Simulation summary

PBEsol run on Bi1 La4 S7 [No. 115] finished: mean density of states in a window of roughly ±0.4 eV centred on EF = 0.226 states/eV per atom
PBEsol run on Cr3 Mo2 W6 [No. 12] finished: mean density of states in a window of roughly ±0.4 eV centred on EF = 0.721 states/eV per atom, Voigt–Reuss–Hill shear modulus = 135.4 GPa, aggregate Young's modulus Y (VRH) = 352.5 GPa, Hill-averaged Poisson ratio = 0.302, longitudinal acoustic velocity (polycrystalline average) = 5.627 km s⁻¹, vt (polycrystal) = 2.998 km s⁻¹
HSE06 run on Zr4In2AlGa [Cmmm], +1% biaxial strain in the (001) plane finished: mean density of states in a window of roughly ±0.4 eV centred on EF = 0.511 states/eV per atom, strain energy = 2.663 meV per atom, average of the two in-plane principal stresses (tension taken as positive) = 2.130 GPa
WC run on B1-MoN [Fm-3m] finished: mean density of states in a window of roughly ±0.4 eV centred on EF = 0.817 states/eV per atom
r2SCAN run on Cr1 Rh3 [No. 221], ferromagnetic alignment finished: mean density of states in a window of roughly ±0.4 eV centred on EF = 1.018 states/eV per atom, spin polarisation of the electronic states near the Fermi level = 23.98 %, largest local magnetic moment (spin contribution) = 2.696 μB
PBEsol run on O4 Ti2 Zn1 [No. 227], (111) biaxial strain, ε = -2% finished: mean density of states in a window of roughly ±0.4 eV centred on EF = 0.545 states/eV per atom, strain energy = 6.326 meV per atom, average of the two in-plane principal stresses (tension taken as positive) = -4.682 GPa
r2SCAN run on Os3 P6 Sb2 W1 [No. 8] finished: mean density of states in a window of roughly ±0.4 eV centred on EF = 0.304 states/eV per atom
HSE06 run on Mo1 Rh1 [No. 38] finished: mean density of states in a window of roughly ±0.4 eV centred on EF = 0.531 states/eV per atom
LDA run on Al3 Ni2 Ru4 Si1 Ti2 [No. 107], (001) biaxial strain, ε = -2% finished: mean density of states in a window of roughly ±0.4 eV centred on EF = 0.438 states/eV per atom
PBEsol run on F6 Hg1 Pb1 [No. 147] finished: mean density of states in a window of roughly ±0.4 eV centred on EF = 0.146 states/eV per atom
AM05 run on Al2 Hf1 Ni2 Pd2 Ti1 [No. 31] finished: mean density of states in a window of roughly ±0.4 eV centred on EF = 0.676 states/eV per atom
optB88-vdW run on Ge4 Ir8 Li3 Mg1 [No. 139] finished: mean density of states in a window of roughly ±0.4 eV centred on EF = 0.239 states/eV per atom
r2SCAN run on B4 Mo1 W1 [No. 160] finished: mean density of states in a window of roughly ±0.4 eV centred on EF = 0.277 states/eV per atom, energy relative to the R-3m ordering with 14% unlike pairs = -0.419 meV per atom
PBEsol run on VNiSi [Pnma], -2.4% uniaxial strain along [001] finished: mean density of states in a window of roughly ±0.4 eV centred on EF = 0.805 states/eV per atom, strain energy = 5.214 meV per atom, uniaxial stress (+ tensile, − compressive) = -6.146 GPa
TM run on Ag2MnGaSe4 [Ama2] finished: mean density of states in a window of roughly ±0.4 eV centred on EF = 0.396 states/eV per atom, spin polarisation of the electronic states near the Fermi level = 42.01 %, largest local magnetic moment (spin contribution) = 4.090 μB
rev-vdW-DF2 run on W3VS6Te2 [Imm2] finished: mean density of states in a window of roughly ±0.4 eV centred on EF = 0.318 states/eV per atom